Computed values

SrHgO2, (11-20) film, about 12 Å thick by r2SCAN → EA 2.12 eV
monoclinic Sr2AlGeP in #11, (010) slab, 12.7-Å-thick slab by r2SCAN → VBM depth below vacuum 3.47 eV
LuSBr in Pmmn, P substituting for S, 1 in 8 by r2SCAN+D3(BJ)-ATM (remark: doubtful: it includes the strain energy of another functional's geometry) → ΔE_sub 3.51 eV
monoclinic Rb2CdZn2S4 in #12 by PBEsol → lowest zone-center optical phonon frequency (negative if imaginary) 38.97 cm-1